Formula, System, Functional, Remark, IR intensity per cell with the field normal to the surface [km/mol]
"hydroxylated α-cristobalite SiO2(101) (single silanols, 4.9 OH/nm²)", "band of the O-H stretch of weakly hydrogen-bonded OH bonded to Si (one mode per cell) at the reacting site after the step Zn-O-H* + Hf(NMe2)4 → Zn-O-Hf(NMe2)3* + HNMe2 (earlier: ZnMe2 binds at O-H and loses Me as CH4, then H2O replaces the grafted group's Me with OH, releasing CH4), 1.6 nm² per periodic cell", rev-vdW-DF2, not checked against measurements; the product may have lower forms, 16